{"formula": "TeO2", "sg": "Fdd2", "case": "Al on Te's site, in the growth that favours it most", "xc": "r²SCAN with HSE06 band edges", "remark": "further charges may be stable", "formation energy with Fermi level at valence band top (charge -1) [eV]": 3.33, "formation energy with Fermi level at valence band top (charge -2) [eV]": 7.23, "formation energy with Fermi level at valence band top (charge -3) [eV]": 10.19}
{"formula": "chalcopyrite GaAlP2", "case": "v_P, at the chemical potential limit most favorable to the defect", "xc": "r²SCAN with HSE06 band edges", "remark": "further charges may be stable", "formation energy with Fermi level at valence band top (charge +3) [eV]": 1.26, "formation energy with Fermi level at valence band top (charge +2) [eV]": 1.54, "formation energy with Fermi level at valence band top (charge +1) [eV]": 1.81, "formation energy with Fermi level at valence band top (charge 0) [eV]": 3.26, "formation energy with Fermi level at valence band top (charge -1) [eV]": 4.71, "formation energy with Fermi level at valence band top (charge -2) [eV]": 7.08}